DFT results

CaPdSn2 (Cmcm) was studied in HSEsol, where its volume equals 23.9 Å³ per atom.
BaSr3SeTe3 (Amm2) (-2% biaxial strain in the (010) plane) was studied in r2SCAN meta-GGA, where its volume equals 36.3 Å³ per atom.
bromoform (CHBr3) (P63) (at 1.5 GPa) was studied in r2SCAN+D3(BJ), where its calculated smallest direct gap equals 3.833 eV.
Within HSE06 hybrid DFT, KTlMnSnI6 (R3) is found to have a net magnetic moment of 0.50 μB per atom.
CsKMgPb (Amm2) was studied in WC, where its density of states within about 0.2 eV of the Fermi level equals 0.334 states/eV per atom and its energy relative to the P21/m structure equals 9.49 meV/atom.
Within r2SCAN meta-GGA, Nb11Ta (Cmmm) (remark: doubtful: the k-mesh, or the interpolation on it, may be too coarse) is found to have a lattice constant a of 4.676 Å, a lattice constant b of 14.02 Å, a shortest distance from Nb to its first shell of neighbours of 2.843 Å and a longest distance from Nb to its first shell of neighbours of 2.874 Å.
Within r2SCAN+D3(BJ)-ATM, Sc4P3S (Cmmm) (+1.6% biaxial strain in the (100) plane, other dimensions held) is found to have a calculated band gap of 0.00 eV.
Within PET-OMat-S (machine-learned potential), Pd10Au2SeS (I4/mmm) (+1% uniaxial strain along [001]) is found to have a volume of 16.3 Å³ per atom.
Within DSH, LaTlSeTe (R3m) is found to have a calculated band gap of 2.02 eV.
Within r2SCAN meta-GGA, Ta5Ga6 (Cmmm) is found to have a volume of 16.2 Å³ per atom.
Within rVV10, C7H4Cl2O (P21) is found to have a shear modulus (Hill average) of 4.33 GPa, a Young's modulus (Hill average) of 11.81 GPa and a Poisson's ratio (Hill average) of 0.364.
TiSnPtTe6 (Cm) (-3.6% biaxial strain in the (010) plane) was studied in r2SCAN+rVV10, where its density of states within about 0.2 eV of the Fermi level equals 0.191 states/eV per atom and its mean in-plane stress, positive in tension equals -2.460 GPa.